Computed values

Calculations on the reaction N-H* + SiH3(NSi2H6) → N-SiH2(NSi2H6)* + H2 on amorphous Si3N4, surface groups: 4.3 NH2/nm² + 4.3 NH/nm² (1.16 nm² cell, gas at 10 Pa) with transition-state theory on rev-vdW-DF2//r2SCAN+rVV10 (remark: not checked against measurements; its edge-sharing tetrahedra may be unusually reactive; one patch of a glass that a learned potential made; the slab has a lower form; with estimated vibrations) yield a 250 °C desorption rate constant of the gaseous product, as log10(k/s⁻¹) of 12.7.

Calculations on the isolated neutral In–Sn diatomic system (lowest electronic state found, relative to the separate atoms) with scalar-relativistic PBE0 (remark: not checked against measurements) yield an energy relative to the separated atoms at R = 2.4 Å of -1.274 eV.

Calculations on [Sr(C3H2O4)(H2O)6](aq) (square antiprismatic, singlet, ligand bound by 2 carboxyl O; ligand, in any protonation state: malonate) with B3LYP-D4/C-PCM with 12 explicit outer waters yield a mean strontium–carboxyl oxygen bond length of 2.596 Å, an average Sr–O distance to the coordinated water molecules of 2.673 Å, a number of H-bonds donated by the solute to the outer waters of 9 and a no. of H-bonds accepted from outer H₂O of 8.

With r2SCAN+rVV10, we obtain for a free-standing (100) film of 4 cation layers cut from polar orthorhombic (Pca21) Hf0.5Zr0.5O2 (polar axis c, Hf and Zr in alternate planes, with 2 × (O replaced by 2 F) on each face per 26 Å² cell) (remark: not checked against measurements) an average nearest-neighbour bond length in cation plane 1 starting from the polarisation's positive face of 2.090 Å, an average nearest-neighbour bond length in cation plane 2 starting from the polarisation's positive face of 2.143 Å, an average nearest-neighbour bond length in cation plane 3 starting from the polarisation's positive face of 2.143 Å and an average nearest-neighbour bond length in cation plane 4 starting from the polarisation's positive face of 2.085 Å.